DFT results

Calculations on hexagonal BaVSe3 (spins ferromagnetic) with PBE yield a density of states within about 0.2 eV of the Fermi level of 0.769 states/eV per atom, a spin polarisation near the Fermi level of 69.69 % and a largest spin moment on one atom of 1.034 μB.